intermetallic TiCo₂Ni₃Al₄ (P4mm), Zn substituting for Al (Zn_Al) (site 3 of 4), 1 in every 16 substituted by DFT (r2SCAN) → substitution energy 0.81 eV
manganese germanide (MnGe₂) (I4/mcm), (100) surface plane, slab thickness = 11.7 Å by hybrid DFT (HSE06) → computed band gap 0.00 eV